When an O atom (bonded to 1 In and 2 Ga; 3.55 Å from the defect) at interstitial H (charge +1; as a hydroxyl; nearest metals Ga at 2.4 Å, In at 2.8 Å, Ga at 2.8 Å, In at 3.0 Å and Ga at 3.1 Å) in amorphous In-Ga oxide (In:Ga = 1:2) is calculated with DFT (r2SCAN) (remark: such values missed their lab check; a learned potential made the glass), the quadrupole coupling C_Q of ¹⁷O is 5.41 MHz and the field-gradient asymmetry η is 0.06.